Calculated properties

| crystal | space group | system | theory | remark | result |
|---|---|---|---|---|---|
| LaN2 | No. 15 | - | r2SCAN+rVV10 | - | shear modulus μ 47 GPa; Young modulus 124 GPa |
| Ti5Ga3O | No. 193 | - | r2SCAN meta-GGA | - | E_form -1.07 eV atom⁻¹ |
| TiCo5 | No. 65 | - | r2SCAN meta-GGA | - | bulk modulus 194 GPa |
| Cs2SiO2S | No. 12 | - | AFQMC on cohesion (against r2SCAN+rVV10) | - | AFQMC correction to the cohesive energy -0.07 eV atom⁻¹ |
| AgInI4 | No. 13 | - | r2SCAN+rVV10 | the crystal is unstable | ΔE for release of solid I 0.28 eV per I atom |
| V2MnNi | Fm-3m | - | r2SCAN meta-GGA | - | magnetic moment 0.64 μB per atom |
| Al4SnO8 | No. 12 | - | derived from the RPA on the volume (on r2SCAN's orbitals) | - | density (RPA) 4.272 g/cc |
| KFeH4P4O14 | No. 2 | - | r2SCAN+U+rVV10 | - | magnetic moment 0.00 μB per atom |
| PdNb3S6 | No. 182 | - | PBEsol+DMFT at 600 K with a fixed double counting, paramagnetic | - | PM-state E_gap (DMFT) 0.0 eV; DMFT mass renormalization 1.18; DMFT Sommerfeld coefficient C_el/T per formula unit 24.2 mJ/(mol K²); instantaneous local moment from dynamical mean-field theory 1.676 Bohr magnetons; long-time μ_loc (DMFT) 0.20 Bohr magnetons |
| double perovskite NiMnIn2O6 | - | - | HSE06 fit to orders, Monte Carlo | - | T_C from J_ij fitted to HSE06 energies of spin configurations 74 K |
| L11 NiCu | - | - | r2SCAN meta-GGA | - | crystallographic density D_x 9.33 g/cc; E_hull (compound itself excluded from the hull) 39 meV/atom; cohesive energy 4.23 eV atom⁻¹; density of states at the Fermi level 0.58 per eV per atom |
| MgZrN2 | No. 141 | (105)-oriented surface | r2SCAN meta-GGA | - | surface energy γ 1.62 J/m2 |
| CaFe5As3 | P21/m | - | r2SCAN meta-GGA | - | E_form -0.32 eV atom⁻¹ |
| ThNiGe3 | No. 10 | - | r2SCAN meta-GGA | - | crystallographic density D_x 8.93 g/cc; E_hull (compound itself excluded from the hull) 26 meV/atom; cohesive energy 5.02 eV atom⁻¹; density of states at the Fermi level 0.31 per eV per atom |
| GdCo2Ni2B | No. 35 | - | r2SCAN meta-GGA | - | E_form -0.28 eV atom⁻¹ |
| spinel ZnIn2O4 | Fd-3m | - | G₀W₀@r2SCAN, before the exciton | - | calculated G₀W₀ quasiparticle gap (excitonic effects neglected) 3.30 eV |